DFT results

CoSb<sub>2</sub>Y<sub>6</sub> (P-62m) by r2SCAN+rVV10 -> average Bader charge of Y 1.23 e, average Bader charge of Co -3.02 e, average Bader charge of Sb -2.18 e
In<sub>2</sub>Mg<sub>7</sub>Pd (C2/c) by r2SCAN -> nearest-neighbour Mg–Pd distance 2.62 Å, nearest-neighbour Mg–In distance 2.91 Å
Ti4Mn5Al (P4/mmm) by r2SCAN -> worst-axis resistivity scaling figure of merit ρ<sub>0</sub> × λ 33.8 ×10⁻¹⁶ Ω m², degree of spin polarization of the current -34 %
RhTeY<sub>3</sub> (P2<sub>1</sub>/m) by r2SCAN+rVV10 -> CIE L* 67, a* coordinate in CIELAB color space 3, colour coordinate b* -1, C* value in CIELAB color space 4
BaMg<sub>5</sub>Si<sub>2</sub> (Immm) by r2SCAN -> Ba-site V<sub>zz</sub> 6.72 ×10²¹ V/m², asymmetry parameter η of the Ba EFG tensor 0.32, absolute value of eQV_zz/h at the barium nucleus 38.3 MHz, highest ν<sub>NQR</sub>(Ba) 19.5 MHz, Si-site V<sub>zz</sub> 0.77 ×10²¹ V/m², asymmetry parameter η of the Si EFG tensor 0.97
AgCd<sub>2</sub>Mg (Pmmn) by r2SCAN -> nearest-neighbour Mg–Ag distance 2.93 Å, nearest-neighbour Mg–Cd distance 2.98 Å
Na3Cu2IrO6 (C2/m) by r2SCAN+U -> volume 10.9 Å³ per atom
C24H23NO5S (P1) by r2SCAN+rVV10 -> average Bader charge of C 0.20 e, average Bader charge of H 0.10 e, average Bader charge of O -1.22 e, average Bader charge of N -1.31 e, average Bader charge of S 0.28 e
divanadium nitride (Pbcn) by r2SCAN -> average imaginary part of the interband relative permittivity (800–2500 nm) 43
CoMn<sub>6</sub>Ru (Cmmm) by r2SCAN -> Co-site V<sub>zz</sub> -1.06 ×10²¹ V/m², asymmetry parameter η of the Co EFG tensor 0.35, absolute value of eQV_zz/h at the cobalt nucleus 10.7 MHz, highest ν<sub>NQR</sub>(Co) 2.27 MHz, Ru-site V<sub>zz</sub> 0.79 ×10²¹ V/m², asymmetry parameter η of the Ru EFG tensor 0.04
Co<sub>7</sub>Ge<sub>6</sub>Zr<sub>4</sub> (Im-3m) by r2SCAN -> DOS(E<sub>F</sub>) 0.40 per eV per atom
FrCrTe2 (No. 160) by r2SCAN+rVV10 -> formation energy relative to the convex hull 0.0 meV atom⁻¹, density ρ 6.68 g/cm³, formation energy with SOC -0.759 eV/atom
KO<sub>6</sub>Rb<sub>3</sub>Te<sub>2</sub> (P-3m1) by r2SCAN -> energy separation between the two highest valence bands 0.00 eV
GaNi<sub>2</sub>Zn (P4/mmm) by r2SCAN -> Ni-site V<sub>zz</sub> -0.40 ×10²¹ V/m², asymmetry parameter η of the Ni EFG tensor 0.00, absolute value of eQV_zz/h at the nickel nucleus 1.59 MHz, highest ν<sub>NQR</sub>(Ni) 0.793 MHz, Zn-site V<sub>zz</sub> 0.62 ×10²¹ V/m², asymmetry parameter η of the Zn EFG tensor 0.00
Au<sub>8</sub>Ca (I4/mmm) by r2SCAN -> volume-specific absorption cross-section σ<sub>abs</sub>/V of a small sphere in H₂O (400–700 nm) 32 μm²/μm³, volume-specific absorption cross-section σ<sub>abs</sub>/V of a small sphere in H₂O (700–1350 nm) 2.5 μm²/μm³
CuIr<sub>2</sub> (P-3m1) by r2SCAN -> nearest-neighbour Ir–Cu distance 2.64 Å
FePd2Pt3 (Cmmm) by r2SCAN -> magnetic moment 0.85 μB/atom
rhombohedral yttrium oxide fluoride by r2SCAN -> electron DOS mass m<sub>de</sub> 5.3 mₑ, conduction band effective density of states N<sub>c</sub> at 300 K 3e+20 per cm³, E<sub>CB2</sub> − E<sub>CB1</sub> 1.51 eV, hole effective mass 2.9 mₑ, valence band DOS mass 8.7 mₑ, VB effective density of states at 300 K 6.4e+20 per cm³
elpasolite Cl<sub>6</sub>Cs<sub>2</sub>KSc by r2SCAN+rVV10 -> chlorine 3p band centre (filled states only, valence band top at zero) -1.05 eV
MgP<sub>2</sub>Pd<sub>5</sub> (Immm) by r2SCAN -> imaginary part of the interband dielectric function at 3 eV 8.3, imaginary part of the interband dielectric function at 5 eV 5.7
Fe<sub>4</sub>IrTi<sub>5</sub> (P4/mmm) by r2SCAN -> average imaginary part of the interband relative permittivity (800–2500 nm) 34
AuCaTe<sub>3</sub>Y (P2<sub>1</sub>/m) by r2SCAN+rVV10 shifted to the HSE06 gap -> calculated excess of the optical onset over the energy gap 0.11 eV, direct absorption onset at α = 10 μm⁻¹ 2.33 eV, optical absorption coefficient for vertical transitions at a wavelength of 589 nm 5.8 per μm, ideal solar conversion efficiency of a 0.5 micron thick PV cell without phonon-assisted absorption 19.5 %
Cl<sub>6</sub>SrTlY (P-31c) by r2SCAN+rVV10 -> effective mass of conduction electrons within the a–b plane 2.3 mₑ, electron mass parallel to the c-axis 1.2 mₑ
Ir<sub>2</sub>LaP<sub>2</sub> (P4/nmm) by r2SCAN -> La-site V<sub>zz</sub> -0.94 ×10²¹ V/m², asymmetry parameter η of the La EFG tensor 0.00, absolute value of eQV_zz/h at the lanthanum nucleus 4.67 MHz, highest ν<sub>NQR</sub>(La) 1.00 MHz
IPo (C2/m) by r2SCAN+rVV10 -> nearest-neighbour Po–I distance 2.89 Å, minimum Po–Po interatomic distance 3.08 Å
Bi2O(PO4) (C2/c) by r2SCAN -> electron DOS mass m<sub>de</sub> 2.6 mₑ, conduction band effective density of states N<sub>c</sub> at 300 K 1e+20 per cm³, E<sub>CB2</sub> − E<sub>CB1</sub> 0.15 eV, hole effective mass 1.5 mₑ, valence band DOS mass 3.2 mₑ, VB effective density of states at 300 K 1.4e+20 per cm³
CCrMnSi<sub>2</sub>Y<sub>2</sub> (Cm) by r2SCAN -> Cr-site V<sub>zz</sub> -3.65 ×10²¹ V/m², asymmetry parameter η of the Cr EFG tensor 0.50, absolute value of eQV_zz/h at the chromium nucleus 13.2 MHz, highest ν<sub>NQR</sub>(Cr) 6.89 MHz, Mn-site V<sub>zz</sub> -4.35 ×10²¹ V/m², asymmetry parameter η of the Mn EFG tensor 0.42
zirconium pyroarsenate (C2/c) by r2SCAN -> K/G 1.76, longitudinal wave speed c<sub>L</sub> 5.87 km/s, shear sound velocity 3.34 km/s, average speed of sound 3.71 km/s, Debye characteristic temperature 456 K, κ<sub>min</sub> 1.2 W/m·K
Y2Pt4AgGa3 (P-4m2) by r2SCAN -> imaginary part of the interband dielectric function at 0.5 eV 99, imaginary part of the interband dielectric function at 0.75 eV 51, imaginary part of the interband dielectric function at 1 eV 36, imaginary part of the interband dielectric function at 1.25 eV 26, imaginary part of the interband dielectric function at 1.5 eV 22, imaginary part of the interband dielectric function at 2 eV 12
Au2SnSb (R-3m) by r2SCAN -> bulk modulus 87 GPa
MgRh2Zn2 (P4/mbm) by r2SCAN -> calculated electronic band gap 0.00 eV
YPtAg (P-1) by r2SCAN -> real part of the dielectric constant at a wavelength of 633 nm -0.17, optical dielectric constant (imaginary part, 633 nm) 12